Computed values

Al1 Cs1 Mg1 P2 (C2/m, No. 12) was studied in r2SCAN, where its mean distance from the Mg site to its 8 nearest neighbours equals 2.782 Å.
Mg1 Se2 (C2/c, No. 15) was studied in PBEsol, where its mean distance from the Mg site to its 8 nearest neighbours equals 3.036 Å.